Computed values

Calculations on Ba2HfO8Si2 in #100 with r2SCAN+rVV10 (remark: doubtful) yield a harmonic mean of the directional hole effective masses of 4.591 m_0. Calculations on SnSiO4 in P21 with PBEsol (remark: doubtful) yield a harmonic mean of the directional hole effective masses of 4.455 m_0.